Calculated properties

At the B3LYP-D4/C-PCM level, the aqueous cleavage of the Hf-O bond of Hf(OH)3-OZr(OH)3 (a cluster model of doped or mixed HfO2) by H3PO4 (3 further explicit waters, etchant at 1 mol/L, a path on which the metal first binds the new group) (remark: this method missed its lab check; rough, as its top isn't a saddle; B3LYP-D4 and ωB97M-V disagree, so the saddle may be misplaced; the metal has fewer neighbors than in many solids, so may react far more easily than its film; the metal may hold too few waters; ωB97M-V's barriers on metals are below measured ones; forms with a further bridge, which can be much lower, were left out) shows a free-energy increase ΔG at 25 °C between the two states identified by ωB97M-V as setting the barrier of 60.1 kJ/mol.

At the transition-state theory on rev-vdW-DF2//r²SCAN+rVV10 level, the reaction HfCp(NMe2)3 → Hf(C5H5)(NMe2)2* + NMe2* (HfCp(NMe2)3 = (cyclopentadienyl)tris(dimethylamido)hafnium) at a full inhibitor layer of methanethiol (bound by MeSH → CH3S* + ½ H2; 6.3 per nm²) on bare Ru(0001) surface (1.57 nm² cell, gas at 10 Pa) (remark: not checked against measurements; from a constrained structure, not a true saddle; with estimated vibrations) shows a common logarithm of the forward reaction rate coefficient (per second, from the adsorbed state) at 250 °C of -29.2.

According to PBE0-D3(BJ), the gas-phase reaction ZrBr4 → ZrBr3 + Br has a r(Zr-Br), leaving ligand, reactant geometry of 2.463 angstrom, a Σ(Wiberg-Mayer bond orders) to the leaving ligand of 1.11, a relaxed bond stiffness (inverse compliance) of the bond being cleaved of 212 N/m, a Bader charge of the leaving ligand in the reactant of -0.55 e and a non-ZPE-corrected dissociation energy to fragments in their unrelaxed geometries of 445 kJ/mol.

According to ωB97M-V//ωB97X-D3(BJ), the gas-phase dissociative ionization e⁻ + Ta(allyl)Cl4 → Ta(allyl)Cl3 + Cl⁺ + 2 e⁻ (remark: not checked against measurements) has a thermodynamic threshold (T = 0 K) of 16.28 eV.

At the r²SCAN with HSE06 band edges + a polaron self-interaction correction level, B_Al in alpha-AlF3 (space group R-3c) (remark: the host's gap may be too narrow) shows an ε(+1/0) − E_v of 3.68 eV and an E_c − ε(+1/0) of 6.84 eV.

According to r2SCAN meta-GGA, a nearest-neighbor Si_C–O_i pair in 4H-SiC (4H polytype, charge +2, C1 symmetry, local vibrational mode: the 4th highest of 5, mostly of atoms other than the defect's O and Si, in a phonon gap) (remark: its lab check passed, but had no case like this) has a Δω_harm (²⁸Si→³⁰Si at defect Si) of -1.3 cm⁻¹ and a ¹²C→¹³C isotope shift of the harmonic frequency for one C atom 2.04 Å from the defect's Si of -16.5 cm⁻¹.

According to r²SCAN ΔSCF, C on N's site in Si2N2O (space group Cmc21) (charge -1, atom: Si with 1 O at 1.65 Å, 1 C at 1.73 Å and 2 N at 1.75 to 1.76 Å, 1.7 Å from the defect) (remark: such values missed their lab check; the frozen core may make Si's shifts 10 to 20% too large) has a Si 2p core-level shift relative to the perfect crystal of -1.75 eV, a Si 2p initial-state CLS vs. defect-free bulk of -1.58 eV and a ΔE_B(Si 2p) due to final-state effects (vs. the pristine host) of -0.17 eV.

According to HSE06 hybrid DFT, La_Nb in ferroelectric LiNbO3 (space group R3c) (remark: less sure for a partly filled d or f shell; the host's gap is unsure) has an ε(+4/+2) − E_v of 1.24 eV, an E_c − ε(+4/+2) of 3.99 eV, an ε(+2/-2) − E_v of 1.71 eV and an E_c − ε(+2/-2) of 3.52 eV.

According to r2SCAN meta-GGA, InP (F-43m) with Sn replacing 1.56% of the In atoms (3.1×10²⁰ cm⁻³) (periodic array of neutral dopants, at the undoped r2SCAN+rVV10 lattice, no spin-orbit coupling) (remark: the same calculation in HSE06 missed its lab check) has a calculated E_g(doped) − E_g(undoped), taken between host-like band edges of -0.049 eV.

According to ωB97X-D3(BJ), gaseous ClNO (name: nitrosyl chloride) has a harmonic vibrational wavenumber (mode 1 of 3, in increasing order) of 360 cm⁻¹, a harmonic vibrational wavenumber (mode 2 of 3, in increasing order) of 644 cm⁻¹ and a harmonic vibrational wavenumber (mode 3 of 3, in increasing order) of 1926 cm⁻¹.

According to LAK on r²SCAN geometries, an O atom (bonded to 2 Ga and 1 Zn; 3.51 Å from the defect) at an O vacancy holding one H (charge -1; as H on metal; the missing O was bonded to 3 Ga; nearest metals Ga at 1.6 Å, Ga at 1.8 Å, Ga at 2.1 Å, Ga at 3.4 Å and Ga at 3.6 Å) in amorphous phase of In-Ga-Zn-O with 1:3:2 cation stoichiometry (remark: such values missed their lab check; a learned potential made the glass; metals trap two of the electrons, and in HSE06 such forms are almost never as stable as charge +1) has a ¹⁷O NMR quadrupolar coupling parameter C_Q of 3.96 MHz.

According to harmonic transition-state theory on RPBE//rev-vdW-DF2, I atom transfer from adsorbed SiHI3 to the Si-terminated TaSi2(10-12) surface, leaving SiHI2* (remark: the reactant is unbound in this method, so this means little) has a log10 of the forward rate coefficient in s⁻¹ at 200 °C of 9.7, a log10 of the forward rate coefficient in s⁻¹ at 300 °C of 10.1 and a log10 of the forward rate coefficient in s⁻¹ at 400 °C of 10.5.

At the optB88-vdW//r²SCAN+rVV10 level, the reaction Si-H* + HfCp2Me2 → Si-Hf(C5H5)2Me* + CH4 (HfCp2Me2 = bis(cyclopentadienyl)dimethylhafnium) on 2×1-reconstructed Si(100) with both atoms of each dimer terminated by one H apiece (1.18 nm² cell) (remark: not checked against measurements) shows an energy of the adsorbed products relative to the separated reactants of -1.38 eV, a net reaction energy with reactants and products at infinite separation of -1.13 eV and a byproduct desorption energy, E_des of 0.26 eV.

At the PBEsol (partly with r²SCAN force constants) + T-matrix and Boltzmann transport level, Ru_Al in AlAs (charge +1, no free-carrier scattering, 1e20 defects/cm³, 300 K, relaxation-time approximation) (remark: the same calculation in r2SCAN missed its lab check on dopants that give free carriers; the defect's scattering is probably a little low) shows a phonon frequency at 50% thermal conductivity accumulation of 1.5 THz and a cutoff phonon mean free path for 50% accumulation of κ_lat of 340 nm.

According to scalar-relativistic CCSD(T), the Be + Os system (two neutral atoms in free space) (lowest electronic state found, relative to the separate atoms) (remark: not checked against measurements) has a pair interaction energy at an interatomic distance of 0.15 Å of 8882.6 eV, a pair interaction energy at an interatomic distance of 0.2 Å of 4890.3 eV, a pair interaction energy at an interatomic distance of 0.25 Å of 2976.9 eV, a pair interaction energy at an interatomic distance of 0.3 Å of 1947.6 eV, a pair interaction energy at an interatomic distance of 0.35 Å of 1327.4 eV and a pair interaction energy at an interatomic distance of 0.4 Å of 926.8 eV.

According to r²SCAN+rVV10, the band of the O-H stretch of OH bonded to two Al (the lower in wavenumber of 2 such; one mode per cell) at the reacting site before the step O-H* + SiCl4 → O-SiCl3* + HCl on hydroxylated α-Al2O3(0001), with 15.3 bridging OH per nm² (1.4 nm² cell) (remark: not checked against measurements) has a surface-normal component of the infrared intensity per cell of 7.1 km/mol.